{"formula": "TlCrO₂Cl₂", "sg": "Pmm2", "case": "ferromagnetic order", "xc": "rVV10", "magnetization M [μB per atom]": 0.5}
{"formula": "ScMoN2", "sg": "R-3m", "xc": "WC", "DOS near E_F (about ±0.2 eV) [states/eV per atom]": 0.372, "Fermi velocity averaged over the Fermi surface [10⁵ m/s]": 5.198}
{"formula": "1T-silicon ditelluride", "case": "+1.5% uniaxial deformation along [112̄0]", "xc": "rVV10", "calculated energy band gap [eV]": 0.0}
{"formula": "ordered Hf₀.₇₅Ti₀.₂₅Se₂", "case": "isolated sheet", "xc": "HISS", "valence band maximum below the vacuum level [eV]": 6.3}